DFT results

Q: What does r2SCAN+rVV10 give for rhombohedral InSn3GeTe5 (R3m)?
A: The volume is 30.0 Å^3/atom.